{"compound": "Co3GeSi2Ti3", "space_group": "P-62m", "system": "under biaxial strain of +1.6% in the (0001) plane, other dimensions fixed", "method": "PW91", "density of states within about 0.2 eV of the Fermi level [states/eV per atom]": 0.839}
{"compound": "CoCu", "space_group": "P-6m2", "system": "+1% uniaxial strain parallel to [11-20]", "method": "RPBE", "density of states within about 0.2 eV of the Fermi level [states/eV per atom]": 0.932, "mean Fermi velocity [10⁵ m/s]": 3.366, "spin polarisation near the Fermi level [%]": -64.95, "largest spin moment on one atom [μB]": 1.671, "energy relative to the unstrained cell [meV/atom]": 0.615, "uniaxial stress, positive in tension [GPa]": 1.583}
{"compound": "LuNbO4", "space_group": "Cmmm", "method": "PBE", "volume [Å³/atom]": 13.0}
{"compound": "Ge2SbScSe5", "space_group": "P3m1", "system": "(0001) in-plane biaxial strain of -0.75%", "method": "LDA", "hole mass (harmonic mean over directions) [m_e]": 0.663}
{"compound": "Ag6SbSn", "space_group": "Pmm2", "method": "SevenNet-l3i5 (machine-learned potential)", "volume [Å³/atom]": 19.8}
{"compound": "Ba2ClCuO2", "space_group": "R-3m", "system": "(0001) in-plane biaxial strain of +2%", "method": "HSEsol", "calculated smallest direct gap [eV]": 3.764}
{"compound": "AlCu2O4Sc", "space_group": "P-3m1", "method": "SevenNet-0 (machine-learned potential)", "remark": "without LO-TO splitting", "top optical phonon [cm-1]": 733}
{"compound": "pyrite-type F2Mg", "method": "r²SCAN", "mean electron mass [m_e]": 0.51}
{"compound": "Pd3Ru", "space_group": "P-6m2", "system": "under 2 GPa pressure", "method": "PBE", "density of states at the Fermi level [states/eV per atom]": 1.492}
{"compound": "AsIn4N3", "space_group": "Pmm2", "method": "PBEsol", "remark": "doubtful: the k-mesh, or the interpolation on it, may be too coarse", "density of states within about 0.2 eV of the Fermi level [states/eV per atom]": 0.113}
{"compound": "Ni3PtSi4", "space_group": "Pm", "system": "-1.2% uniaxial strain parallel to [001]", "method": "r²SCAN", "density of states within about 0.2 eV of the Fermi level [states/eV per atom]": 0.257, "energy relative to the unstrained cell [meV/atom]": 0.979, "uniaxial stress, positive in tension [GPa]": -2.103}
{"compound": "ordered Si0.5Ge0.2Sn0.3", "space_group": "R3m", "method": "PET-OMAD-S (machine-learned potential)", "volume [Å³/atom]": 24.4}
{"compound": "C5Mo2Ta2W", "space_group": "P3m1", "system": "(0001) in-plane biaxial strain of +2%", "method": "PBE", "calculated band gap [eV]": 0.00}
{"compound": "O3SnZn", "space_group": "R3c", "system": "(0001) in-plane biaxial strain of +2%", "method": "LDA", "remark": "doubtful", "mean electronic relative permittivity": 5.501, "long-wavelength refractive index (mean over directions)": 2.345}
{"compound": "Co5Fe6V", "space_group": "Cmmm", "method": "revPBE", "remark": "doubtful", "density of states within about 0.4 eV of the Fermi level [states/eV per atom]": 0.766, "spin polarisation near the Fermi level [%]": -42.90, "largest spin moment on one atom [μB]": 2.828}
{"compound": "CdCuNaTe2", "space_group": "P-4m2", "method": "PET-OMat-S (machine-learned potential)", "energy of formation [eV/atom]": -0.32}